DFT results

Calculations on a surface N atom (bonded to 3 H and Si; donating an H bond to I, donating an H bond to N; level with the adsorbate-free surface's top heavy atom) beside reacted HI (split into I (with no bond to the surface) and H (on N)) on (0001) face of beta-Si3N4 bearing 6.0 NH2 and 6.0 NH species per square nanometre (coverage 0.67 per nm²) with r2SCAN on r2SCAN+rVV10 geometries (remark: other products may be lower) yield a Bader charge of N (ground state) of -1.55 e and a Bader charge of N (with the core hole, counting its charge) of -1.44 e.
Calculations on an N atom (in H4NSi3; bonded to 3 Si, and to 2 Ru of the surface) of reacted trisilylamine (split into H4NSi3 (on O and Ru) and 5 × H (on Ru)) on Ru(0001)-(2×2) with 0.25 ML of O in hcp sites (coverage 0.99 per nm²) with r2SCAN on r2SCAN+rVV10 geometries (remark: other products may be lower) yield a Bader charge of N (ground state) of -1.90 e, a Bader charge of N (with the core hole, counting its charge) of -1.59 e and an adsorbate's gain of Bader electrons with the core hole (which overstates the charge transfer) of 0.88.
With r2SCAN on r2SCAN+rVV10 geometries, we obtain for an N atom (in C2H6N; bonded to 2 C, and to 2 Cu of the surface) of the adsorbed product of the step SiMe3(NMe2) → SiMe3* + NMe2* on clean Cu(100) (coverage 0.99 per nm²) (remark: the product may have lower forms) a Bader charge of N (ground state) of -1.14 e, a Bader charge of N (with the core hole, counting its charge) of -1.15 e and an adsorbate's gain of Bader electrons with the core hole (which overstates the charge transfer) of 0.62.
With r2SCAN on r2SCAN+rVV10 geometries, we obtain for an N atom (bonded to 2 C and Hf) of intact adsorbed Hf(NMe2)4 on clean Mo(110) (coverage 0.89 per nm²) a Bader charge of N (ground state) of -1.28 e.
With r2SCAN on r2SCAN+rVV10 geometries, we obtain for an N atom (in C3H10N, which has no bond to the surface; bonded to 2 H and 2 C; donating 2 H bonds to O) of reacted HNEtMe (turned into C3H10N (with H from the slab, with no bond to the surface)) on OH-terminated α-cristobalite SiO2(101) bearing 4.9 single Si–OH groups per square nanometer (coverage 0.61 per nm²) (remark: other products may be lower) a Bader charge of N (ground state) of -1.19 e, a Bader charge of N (with the core hole, counting its charge) of -1.20 e and an adsorbate's gain of Bader electrons with the core hole (which overstates the charge transfer) of 0.14.
With r2SCAN on r2SCAN+rVV10 geometries, we obtain for an N atom (in H3NSi3; bonded to 3 Si, and to Ir of the surface) of reacted trisilylamine (split into H3NSi3 (on Ir) and 6 × H (on Ir)) on clean Ir(111) (coverage 0.98 per nm²) (remark: other products may be lower) a Bader charge of N (ground state) of -2.09 e, a Bader charge of N (with the core hole, counting its charge) of -1.69 e and an adsorbate's gain of Bader electrons with the core hole (which overstates the charge transfer) of 1.00.
With r²SCAN, we obtain for F on N's site next to P on N's site in wurtzite GaN (space group P63mc) (charge +2) a Bader charge of N (one atom 3.9 Å from the defect's centre) of -1.61 e, a Bader charge of N (mean over 2 atoms 4.1 Å from the defect's centre) of -1.60 e and a Bader charge of N (mean over 2 atoms 4.5 Å from the defect's centre) of -1.60 e.
Calculations on an N atom (bonded to 2 C and Sn; accepting an H bond from O) of intact adsorbed Sn(NMe2)4 on amorphous InGaZnO4 surface at a coverage of 6.9 OH per nm² (coverage 0.86 per nm²) with r2SCAN on r2SCAN+rVV10 geometries (remark: one small patch, and a learned potential made the glass; the surface is metastable, as it has a lower form; at best metastable, as a reacted form is lower) yield a Bader charge of N (ground state) of -1.25 e, a Bader charge of N (with the core hole, counting its charge) of -1.18 e and an adsorbate's gain of Bader electrons with the core hole (which overstates the charge transfer) of 0.18.
Calculations on an N atom (bonded to O and Co) of gaseous tricarbonyl(nitrosyl)cobalt (Co(CO)3(NO)) (isolated molecule) with r2SCAN on r2SCAN+rVV10 geometries yield a Bader charge of N (ground state) of 0.24 e and a Bader charge of N (with the core hole, counting its charge) of -0.24 e.
With r²SCAN, we obtain for interstitial N in wurtzite AlN (space group P63mc) (charge -3) a Bader charge of N (one atom 2.8 Å from the defect's centre) of -2.40 e, a Bader charge of N (mean over 2 atoms 3.4 Å from the defect's centre) of -2.40 e, a Bader charge of N (one atom 3.5 Å from the defect's centre) of -2.41 e and a Bader charge of N (mean over 2 atoms 3.8 Å from the defect's centre) of -2.38 e.
With r2SCAN on r2SCAN+rVV10 geometries, we obtain for an N atom (bonded to 2 C and Si; accepting an H bond from O) of intact adsorbed SiMe2(NMe2)2 on amorphous Al2O3 surface at a coverage of 7.2 OH per nm² (coverage 0.90 per nm²) (remark: one small patch, and a learned potential made the glass; the surface is metastable, as it has a lower form) a Bader charge of N (ground state) of -1.49 e, a Bader charge of N (with the core hole, counting its charge) of -1.32 e and an adsorbate's gain of Bader electrons with the core hole (which overstates the charge transfer) of 0.11.
Calculations on an N atom (bonded to 3 H, and to Al of the surface) of intact adsorbed NH3 on clean Al(111) (coverage 0.91 per nm²) with r2SCAN on r2SCAN+rVV10 geometries yield a Bader charge of N (ground state) of -1.42 e, a Bader charge of N (with the core hole, counting its charge) of -1.52 e and an adsorbate's gain of Bader electrons with the core hole (which overstates the charge transfer) of 0.57.
With r2SCAN on r2SCAN+rVV10 geometries, we obtain for an N atom (bonded to N, and to Ti of the surface) of intact adsorbed N2 on bare TiN(100) (coverage 0.86 per nm²) a Bader charge of N (ground state) of -0.39 e, a Bader charge of N (with the core hole, counting its charge) of -0.85 e and an adsorbate's gain of Bader electrons with the core hole (which overstates the charge transfer) of 1.09.
Calculations on V(Si) in sinoite (Si2N2O) (charge 0) with r²SCAN (remark: the vacancy's electrons may be shared out unevenly) yield a Bader charge of N (one atom 1.0 Å from the defect's centre) of 0.02 e, a Bader charge of N (one atom 1.9 Å from the defect's centre) of -1.25 e, a Bader charge of N (one atom 2.0 Å from the defect's centre) of -1.18 e, a Bader charge of Si (one atom 2.1 Å from the defect's centre) of 2.34 e, a Bader charge of Si (one atom 2.2 Å from the defect's centre) of 2.38 e and a Bader charge of O (one atom 2.5 Å from the defect's centre) of -1.52 e.
Calculations on an N atom (bonded to N, and to Co of the surface) of intact adsorbed N2 on adsorbate-free (111) surface of CoSi2 with Si/Co/Si as its top three atomic layers (coverage 0.91 per nm²) with r2SCAN on r2SCAN+rVV10 geometries yield a Bader charge of N (ground state) of -0.54 e, a Bader charge of N (with the core hole, counting its charge) of -0.82 e and an adsorbate's gain of Bader electrons with the core hole (which overstates the charge transfer) of 0.91.
Calculations on a surface N atom (bonded to H and Si, and to Hf of the adsorbate; level with the adsorbate-free surface's top heavy atom) beside the adsorbed product of the step N-H* + Hf(NEtMe)4 → N-Hf(NEtMe)3* + HNEtMe on NH2/H-terminated Si(100)-(2×1) (one of each per dimer, all NH2 on the same side of the dimer row) (coverage 0.85 per nm²) with r2SCAN on r2SCAN+rVV10 geometries (remark: the product may have lower forms) yield a Bader charge of N (ground state) of -1.79 e and a Bader charge of N (with the core hole, counting its charge) of -1.48 e.